Q: What does optB88-vdW//rev-vdW-DF2 give for SiH₃CH₃(ads) → SiH₂CH₃(ads) + H(ads) on Si-terminated Mo₃Si(110), PF₃-precovered at 3.7 nm⁻² (1.35 nm² cell) (remark: the same calculation in rev-vdW-DF2 missed its lab check on clean surfaces' barriers; the layer rearranges into a higher form than its reference, and a lower one may exist; the saddle has no imaginary mode on a rigid slab)?
A: The activation energy from the adsorbed reactant is 0.17 eV and the ETS − E(separately adsorbed products) is 0.21 eV.